Simulation summary

crystal; symmetry; system; theory; remark; result
fluorine substituting for oxygen in amorphous indium gallium zinc oxide (In:Ga:Zn = 2:3:1); -; at an O site originally bonded to Ga at 1.85 Å, Ga at 2.02 Å, In at 2.09 Å; HSE06 (relaxed in HSE06); "a learned potential made the glass; not checked against measurements; one site in one model"; (-/+) thermodynamic transition level below the conduction band edge -1.22 eV
clean Ru(0001) surface; -; "reaction Ru(cymene)(chd) → C16H21Ru* + H* (by C-H scission; Ru(cymene)(chd) = (1,3-cyclohexadiene)(p-cymene)ruthenium) at a full inhibitor layer of acetic acid (bound by AcOH → C2H3O2* + ½ H2; 7.6 per nm²), less one molecule per cell,, 1.57 nm² cell, gas at 10 Pa"; transition-state theory on optB88-vdW//r2SCAN+rVV10; "not checked against measurements; assumes that the H is carried off; with estimated vibrations"; "base-10 logarithm of the per-site net rate in s⁻¹ at 150 °C, assuming no competing reactions -13.7; base-10 logarithm of the per-site net rate in s⁻¹ at 250 °C, assuming no competing reactions -11.6; base-10 logarithm of the per-site net rate in s⁻¹ at 350 °C, assuming no competing reactions -10.2"
Cu; Fm-3m; Si_Cu–S_Cu defect pair, 108-site supercell, 3.79 Å apart, on lattice sites 3.57 Å apart, sharing 4 host neighbours; r²SCAN; this method missed its lab check on indium's pairs in Cu and Ag; binding energy (positive for attraction) 0.032 eV
single Rh adatom at a close-packed step of Ir(100); -; -; transition-state theory on r2SCAN+rVV10; this method missed its lab check on barriers; "rate constant k(25 °C) per path for terrace hops 1.6e-05 s⁻¹; rate constant k(100 °C) per path for terrace hops 0.047 s⁻¹; rate constant k(250 °C) per path for terrace hops 420 s⁻¹; rate constant k(400 °C) per path for terrace hops 65000 s⁻¹"
freestanding (112)-oriented tetragonal HfO2 (P42/nmc) thin film with a thickness of 12 cation layers; -; indexed on a 3.6 × 3.6 × 5.2 Å cell, bare, held to its symmetry; r2SCAN+rVV10; "this method missed its lab check; keeps its phase only while its symmetry is held"; "cation layer 1–2 spacing change vs. bulk (layer 1 at surface, avg. of both sides) -24.4 %; cation layer 2–3 spacing change vs. bulk (layer 1 at surface, avg. of both sides) 15.5 %; cation layer 3–4 spacing change vs. bulk (layer 1 at surface, avg. of both sides) -6.7 %; cation layer 4–5 spacing change vs. bulk (layer 1 at surface, avg. of both sides) 2.3 %; cation layer 5–6 spacing change vs. bulk (layer 1 at surface, avg. of both sides) -0.8 %; cation layer 6–7 spacing change vs. bulk (layer 1 at surface, avg. of both sides) 0.3 %"
decomposition of Ni(PF3)4* to Ni(PF3)3* + PF3* on the (110) face of NiAl terminated by both aluminum and nickel and carrying 12.2 Al adatoms per square nanometer; -; 1.64 nm² cell; rev-vdW-DF2; -; "r(Ni···P) of the scissile bond in the transition structure 2.55 angstrom; magnitude of the TS imaginary frequency with the slab atoms held fixed 85 cm^-1; net adsorbate charge at the transition state from Bader analysis -0.37 e; ZPE correction to the forward barrier -0.06 eV"
amorphous Al2O3 film surface with an areal OH density of 7.2/nm²; -; "reaction Ru(tmm)(CO)3 → Ru(tmm)(CO)2* + CO (Ru(tmm)(CO)3 = tricarbonyl(trimethylenemethane)ruthenium) at a full inhibitor layer of (dimethylamino)trimethylsilane (bound by SiMe3(NMe2) + H* → SiC3H9* + C2H7N; 2.7 per nm²), less one molecule per cell,, 1.11 nm² cell"; HSE06-D3(BJ)//r2SCAN+rVV10; "not checked against measurements; one patch of a glass that a learned potential made; the slab has a lower form"; "ETS relative to the separated reactants 0.99 eV; energy barrier with respect to the adsorbed state 1.80 eV; shift of the transition-state energy by the inhibitor, inhibited less uninhibited surface, each at its best site 0.24 eV; final-state energy with products adsorbed, relative to reactants at infinite separation 0.92 eV; reaction energy from the separated reactants to the separated products 0.95 eV"
amorphous SiO2 surface model (OH coverage = 4.1 nm⁻²); -; "band of the O-H stretch of hydrogen-bonded OH bonded to Si (the 2nd highest in wavenumber of 3 such; one mode per cell) at the reacting site before the step O-H* + SiMe3Cl → O-SiMe3* + HCl, 1.5 nm² cell"; r2SCAN+rVV10; "such values missed their lab check in r2SCAN+rVV10; one small patch, and a learned potential made the glass; rough for a hydrogen-bonded group"; band position with Morse anharmonic correction 3395 cm^-1
InGaZnO4 in the amorphous phase; -; "O atom (bonded to 1 In and 2 Ga; 3.39 Å from the defect) at interstitial H (charge -1; as a hydroxyl; nearest metals Ga at 2.2 Å, Ga at 2.5 Å, Ga at 2.7 Å, Zn at 2.8 Å and In at 3.0 Å)"; LAK on r2SCAN geometries; "such values missed their lab check; a learned potential made the glass; metals trap two of the electrons, and in HSE06 such forms are almost never as stable as charge +1; includes a lasting rearrangement of the glass"; ¹⁷O quadrupole coupling C_Q (eQV_zz/h) 4.70 MHz
hydroxylated (001) face of anatase-phase TiO2 bearing 4.7 terminal OH groups per square nanometer; -; "C atom (in C6H19N2Si, which has no bond to the surface; bonded to 3 H and N; C-N 1.46 Å) of reacted SiMe2(NMe2)2 (turned into C6H19N2Si (with H from the slab, with no bond to the surface)), coverage 0.78 per nm²"; PBEsol ΔSCF on r2SCAN+rVV10 geometries; "not checked against measurements; the real surface's full reconstruction is left out; other products may be lower"; C 1s BE shift referenced to C attached to 3 H and one N in BDMADMS vapor 0.06 eV
O_i point defect near the SiO2-on-Si3N4 interface; -; 0.5 Å into the amorphous Si3N4 from interface 1, bonded to 2 Si at charge +1, bonded to 2 Si at charge -2; r²SCAN; "one site in one model; one charge is only metastable; the glass itself may hold the carrier; the same calculation in HSE06 missed its lab check"; ε(+1/0) − E_VBM, a-Si3N4 -0.26 eV
HI(a) → H(a) + I(a) dissociation step on the Co/Si-terminated CoSi(100) facet; -; -; r2SCAN+rVV10//rev-vdW-DF2; "not checked against measurements; the slab's lower magnetic state isn't used"; ΔEr (each adsorbed species calculated separately) -1.12 eV
gas-phase reaction Ti(OEt)4 → Ti(OEt)3 + OEt; -; -; CCSD(T)//PBE0-D3(BJ); not checked against measurements; bond dissociation enthalpy, ΔH_298 405.7 kJ mol⁻¹
gas-phase DEA with rearrangement of the fragment anion (e⁻ + Rh(NH2)(OAc)2 → Rh(NH2)(OAc)⁻ + OAc); -; -; B2GP-PLYP-D3(BJ)//ωB97X-D3(BJ); not checked against measurements; 0 K thermochemical threshold energy 1.56 eV
Co; P63/mmc; freestanding NW (wire axis ∥ [0001], D = 1.05 nm), 33 atoms per repeat; r2SCAN on rescaled PBEsol geometries; a lower magnetic state may have been missed; density of states at the Fermi level 0.752 states/(eV atom)
the gas-phase dissociative electron attachment e⁻ + Rh(NH2)2 → Rh(NH2)⁻ + NH2; -; -; CCSD(T)//ωB97X-D3(BJ); not checked against measurements; 0 K thermochemical threshold energy 2.08 eV
the reaction C2H5* → CH3* + CH2* on Si-terminated tetragonal MoSi2(112); -; -; r2SCAN+rVV10//rev-vdW-DF2; the same calculation in rev-vdW-DF2 missed its lab check; energy barrier for the surface reaction from the adsorbed initial state 2.60 eV
gas-phase dissociative electron attachment e⁻ + GaEt → Ga⁻ + C2H5; -; -; r2SCAN-D4//ωB97X-D3(BJ); "not checked against measurements; an atom's spin-orbit lowering may be too small"; 0 K thermochemical threshold energy 1.79 eV
polar orthorhombic (Pca21) Hf0.5Zr0.5O2 with Ga on 18.8% of the cation sites and compensating vacancies on 4.69% of the O sites; -; stress-free, one quasi-random Hf13Zr13Ga6O61 cell, uniform polarization reversal with oxygen crossing the cation planes, through Pbcm; PBEsol; "the same calculation in r2SCAN+rVV10 missed its lab check; real films switch at far lower fields"; "forward intrinsic coercive field (maximum-slope estimate from the switching path) 15.5 MV/cm; backward-switching intrinsic Ec, from the steepest gradient of the energy–polarization path 17.7 MV/cm"
intermetallic Al3Sc; Pm-3m; Ar_i, most stable site, Ar takes a site of Al and pushes that atom out, Ar next to 9 Al and 4 Sc, host Al displaced off the lattice sites; r²SCAN; -; "nearest Ar–Al separation 2.82 angstrom; nearest Ar–Sc separation 2.97 angstrom; Ar offset from the closest perfect-lattice Al position (a vacancy) 0.20 angstrom"
gaseous Ru(PhEt)(chd); -; 10 Pa in 100 Pa of N2, PhEt: ethylbenzene, chd: 1,3-cyclohexadiene; unimolecular rate theory on r2SCAN-D4//PBE0-D3(BJ); "the same calculation in ωB97M-V missed its lab check on main-group rates; faster routes may be missing"; "log10 of the upper-bound overall first-order rate of one-step unimolecular decomposition in s⁻¹ at 100 °C -23.3; log10 of the upper-bound overall first-order rate of one-step unimolecular decomposition in s⁻¹ at 200 °C -14.1; log10 of the upper-bound overall first-order rate of one-step unimolecular decomposition in s⁻¹ at 300 °C -8.2; log10 of the upper-bound overall first-order rate of one-step unimolecular decomposition in s⁻¹ at 400 °C -4.0; T at which k_uni,max = 0.01 s⁻¹ (upper bound, all one-step unimolecular decomposition channels) 460 °C"
H-transfer step from adsorbed Mo(C2H5)Br3 to the Mo(110) surface, Mo(C2H5)Br3* → Mo(C2H4)Br3* + H*; -; -; RPBE//rev-vdW-DF2; this method puts whole depositions too far uphill; ΔEr (each adsorbed species calculated separately) -0.50 eV
reaction H2O + Ge(OH)3(OGeF2(OH)) → GeF2(OH)2 + Ge(OH)4 in aqueous solution; -; undissociated molecules at 1 mol/L in pure water, no explicit solvent; r2SCAN-D4/SMD//B3LYP-D4; checked against only a few measurements; ΔG of reaction (25 °C) -7.8 kJ mol⁻¹
Heusler InCu2Lu; Fm-3m; -; RPBE; not checked against measurements; "spin-summed Fermi surface area 22.2 Å⁻²; Fermi velocity averaged over the Fermi surface 7.63 ×10⁵ m/s; density of states at the Fermi level 0.372 states/(eV atom)"
reaction Al(acac)(CH3)2* → Al(acac)(CH3)* + CH3* on Rh(111); -; acac: acetylacetonate; optB88-vdW//rev-vdW-DF2; "this method puts whole depositions too far uphill; a bond is so stretched that an adsorbate may be little more than its pieces"; ΔEr (each adsorbed species calculated separately) -0.35 eV
Pt5TlSi; P4/mmm; r2SCAN structure; LAK + Boltzmann transport with a constant mean free path; the same calculation in r2SCAN missed its lab check; "ordinary Hall coefficient for B ∥ a and ωcτ ≪ 1 at 295 K (RH < 0 for electrons) 6.21 ×10⁻¹⁰ m³/C; ordinary weak-field Hall coefficient at 295 K with the field along the c axis (negative for electron-like carriers) 2.35 ×10⁻¹⁰ m³/C; ordinary Hall effect (OHE) coefficient averaged over orientations at 295 K (weak field, negative for electrons) 4.92 ×10⁻¹⁰ m³/C"
splitting of a free ZnClI molecule into neutral ZnCl and I fragments; -; -; r2SCAN-D4//ωB97X-D3(BJ); not checked against measurements; bond cleavage energy at 0 K 3.23 eV
Ge(110), with one H on each top Ge atom; -; etch step (*Ge)(*GeH)2GeF + HF(g) + HF(g) → (*Ge)(*GeH)GeF2 + *GeH2 + HF(g) (HF breaking the Ge-Ge chain bond, with a second HF as the proton's relay), 1.36 nm² cell; rev-vdW-DF2//r2SCAN+rVV10; not checked against measurements; "ΔE_ads of the co-adsorbed reactant pair (negative if favorable) -0.84 eV; reaction energy from separated reactants to separated products 0.54 eV; reaction energy from separated reactants to adsorbed products 0.17 eV; E_des of the gaseous product 0.36 eV"
intermetallic Ca5Ag3; I4/mcm; r2SCAN structure; LAK; -; "ballistic conductance per unit area across the (001) plane 0.336 ×10¹⁵ S/m²; ballistic conductance per unit area across the (100) plane 0.376 ×10¹⁵ S/m²; ballistic conductance per unit area across the (110) plane 0.372 ×10¹⁵ S/m²; ballistic conductance per unit area across the (101) plane 0.368 ×10¹⁵ S/m²; ballistic conductance per unit area across the (111) plane 0.371 ×10¹⁵ S/m²"
H/Si(100)-(2×1) with H-Si-Si-H dimers; -; "etch step (*O)(*Si)(*SiH)SiH + H(g) → (*O)(*SiH)SiH2 + *Si• (H• breaking the Si-Si back bond; O inserted in one of its back bonds), 1.18 nm² cell"; r2SCAN+rVV10; not checked against measurements; reaction energy ΔEr (product relative to isolated reactants) -1.54 eV
free-standing (001) slab of monoclinic (P21/c) ZrO2 with 4 cation layers; -; bare; r2SCAN+rVV10; "not checked against measurements; the k-mesh can miss a band edge"; "ionization energy averaged over both surfaces 7.34 eV; mean of the top- and bottom-surface EAs 3.37 eV; theoretical band gap (counting any surface states) 3.97 eV"
I on Te's site in free-standing monolayer 2H-MoTe2; -; -; r2SCAN+rVV10; -; thermodynamically stable charge state with the Fermi level at mid-gap 1 e